DFT results

amorphous SiO2 with 4.1×10¹⁴ OH/cm², reaction [C2H3O2]* + WCl5 → Cl* + [C2H3O2]WCl4 at a full inhibitor layer of acetic acid (bound by AcOH + OH* → C2H3O2* + H2O; 3.4 per nm²), less one molecule per cell,, 1.45 nm² cell by optB88-vdW//r2SCAN+rVV10 (remark: not checked against measurements; one patch of a glass that a learned potential made; the slab has a lower form) => reaction energy (from the separated reactants to the adsorbed products) -1.08 eV, reaction energy (from the separated reactants to the separated products) -0.09 eV